Calculated properties

crystal; symmetry; system; theory; remark; result
AlVO3; R3c; -; r²SCAN+rVV10; -; net spin moment 0.40 μB per atom
KIO3; R3; -; r2SCAN; -; r2SCAN high-frequency relative permittivity 3.27
Rb3AlC8Cl6; P1; -; r²SCAN+rVV10; -; "crystal density 2.52 g/cm3; signed distance to the hull of all other phases (positive above) 24 meV per atom; E_coh 5.39 eV/atom; density of states at the Fermi level 0.00 per eV per atom"
CsRbSe; Pnma; -; PBE; -; "crystal density 3.43 g/cm3; signed distance to the hull of all other phases (positive above) 5 meV per atom; E_coh 2.44 eV/atom"
Cs2Cr2Cl5F; Cc; -; r²SCAN+U+rVV10; -; crystal density 3.60 g/cm3
NaBaH3; Pm-3m; -; r2SCAN; -; "crystal density 3.54 g/cm3; signed distance to the hull of all other phases (positive above) 31 meV per atom; E_coh 2.49 eV/atom"
Cs2Bi4S7; C2/m; -; r²SCAN+rVV10; -; average volume per atom 29.8 A^3/atom
MnCoGe; Pnma; -; r2SCAN; -; absolute value of the spin polarization at EF 84 %
La2Co3; Cmce; -; PBE; -; net spin moment 0.00 μB per atom
SmNiBi; F-43m; -; r2SCAN; 4f levels left out; computed min. direct gap 1.00 eV
K3U4O12; R-3m; -; r²SCAN+U; -; average volume per atom 19.5 A^3/atom
NaMg2PBr2; P-3m1; -; HSE06; -; computed VBM–CBM gap 3.31 eV
LiNiSi2O6; C2/c; element: Li; r²SCAN+U; -; "average lithium binding energy Eb 5.24 eV/atom; average voltage for complete lithium deintercalation 5.24 V; volume expansion on Li insertion, relative to the empty host 5.2 %; energy of the fully Li-extracted structure relative to competing phases 233 meV per atom; mean Li extraction potential from full to zero Li content 5.24 V"
CuMnF6; P-1; -; r²SCAN+U; the magnetic order is undecided; net spin moment 0.00 μB per atom
CsLaFe2O5; P21/c; -; r²SCAN+U; -; net spin moment 0.00 μB per atom
Co2FeO4; Imma; -; r²SCAN+U; -; "crystal density 5.57 g/cm3; signed distance to the hull of all other phases (positive above) 28 meV per atom"